Computed values

We ran transition-state theory on HSE06-D3(BJ)//r2SCAN+rVV10 on the reaction GeCl4(g) → GeCl3* + Cl* (dissociative adsorption) at two top atoms that surface each other across a trough (bare Si and bare Si) on otherwise H-covered Si(110) (1.25 nm² cell) (remark: r2SCAN+rVV10 missed its lab check on barriers) and found that its base-10 logarithm of the per-site rate (s⁻¹, per free site) of barrier crossing from the gas at 1 Torr and 600 °C is 4.3, its base-10 logarithm of the per-site rate (s⁻¹, per free site) of barrier crossing from the gas at 1 Torr and 800 °C is 4.0, its base-10 logarithm of the per-site rate (s⁻¹, per free site) of barrier crossing from the gas at 1 Torr and 1000 °C is 3.9, its log10 of the surface reaction rate constant in s⁻¹, starting from the adsorbed state, at 400 °C is 12.2, its log10 of the surface reaction rate constant in s⁻¹, starting from the adsorbed state, at 600 °C is 12.4 and its log10 of the surface reaction rate constant in s⁻¹, starting from the adsorbed state, at 800 °C is 12.4. We ran transition-state theory on r2SCAN+rVV10 on the etch step (*O)2Si(CH3)2 + HCl(g) → (*O)2SiCl(CH3) + CH4(g) (HCl replacing CH3) on amorphous SiO₂ with 4.1 × 10¹⁴ Si-CH₃ groups/cm² (at the Si atom initially bonded to two O (1.64, 1.65 Å) and two C (1.84, 1.85 Å), 1.84 Å bond cleaved, 1.45 nm² surface cell) (remark: this method missed its lab check on barriers; may include the release of crowding strain; one patch of a glass that a learned potential made; one site of one small amorphous model) and found that its log10 reaction rate (s⁻¹ per free site, from gas, 1 Torr, 25 °C) is -23.9, its log10 reaction rate (s⁻¹ per free site, from gas, 1 Torr, 250 °C) is -12.6, its log10 reaction rate (s⁻¹ per free site, from gas, 1 Torr, 600 °C) is -6.6, its log10 k (k in s⁻¹, reaction from the adsorbed state, 25 °C) is -19.5, its log10 k (k in s⁻¹, reaction from the adsorbed state, 250 °C) is -6.3 and its log10 k (k in s⁻¹, reaction from the adsorbed state, 600 °C) is 0.7.